{"compound": "Cs₄RhCuC₄", "space_group": "P-3m1, trigonal", "method": "DFT (LDA)", "calculated smallest direct gap [eV]": 1.021}
{"compound": "4H-SiC", "method": "HSE06@PBE", "calculated smallest direct gap [eV]": 4.408, "expt.": "SiC (cubic, F-43m): smallest direct gap 6.0 eV (300 K)"}